Formula  System  Functional  Calculated minimum direct energy gap [eV]
L-Mg₂NF  (110) facet, 8.9 Å thick film  HSE06  1.945